Calculated properties

| Compound | Symmetry | Case | Functional | Result |
|---|---|---|---|---|
| orthorhombic Pd$_{8}$AuSn$_{2}$ | Immm | (001)-oriented surface, 6.0 Å film | hybrid DFT (HSE06) | work function Φ 4.92 eV |
| triclinic Sc$_{4}$Hf$_{3}$Zr$_{3}$Co$_{4}$ | P$\bar{1}$ | - | DFT (LDA) | density of states within about 0.4 eV of the Fermi energy 1.165 states/eV per atom |